* ZnTe (F-43m): LDA calculated band gap 1.3 eV; vs experimental value: band gap 2.26 eV (bulk)
* LiN3 (No. 166), [0001], [1-100] shear strain component = +3.38%: HSEsol calculated band gap 4.6 eV
* Mn5FePt2Ni8 (No. 2): HSEsol calculated band gap 0.0 eV
* La4PdAg3 (Pmm2), +1.5% biaxial strain in the (001) plane: HSE calculated band gap 0.0 eV
* SnZnSe2, free-standing 2D crystal: HSE06@PBE calculated band gap 2.1 eV
* Ti2TaMoC3 (No. 2), biaxial ε∥ = +0.5%, (010) plane: HSE calculated band gap 0.0 eV
* C7H8N4S (No. 4), at p = 2 GPa: GW (G₀W₀@r2SCAN) calculated band gap 4.4 eV
* Lu2SiSe (R-3m): r2SCAN+D3(BJ)-ATM calculated band gap 0.0 eV